Simulation summary

amorphous InGaZnO4 of low density (5.24 g/cm³), In atom (neighbours O at 2.10, 2.15, 2.18, 2.26 and 2.30 Å; H at 1.86 Å; nearest metal Ga at 3.00 Å; 1.86 Å from the defect) at interstitial H (charge -1; as H on metal; nearest metals In at 1.9 Å, In at 2.1 Å, Ga at 3.1 Å, Ga at 3.1 Å and Zn at 3.4 Å) by r2SCAN ΔSCF (remark: not checked against measurements; a learned potential made the glass; usually not the lowest form at this charge; without the cell's charged background, about 0.2 eV higher per unit of positive charge) => In 3d chemical shift in binding energy, referenced to the average of all In sites in the defect-free film -0.59 eV